Computed values

Hg$_3$PbS$_2$Te$_2$ (Amm2) by PET-OMAD-S (machine-learned potential) => V/N 30 Å³/atom
Al$_3$InAsP$_3$ (Amm2) by PET-MAD-S 1.6 (machine-learned potential) => V/N 22 Å³/atom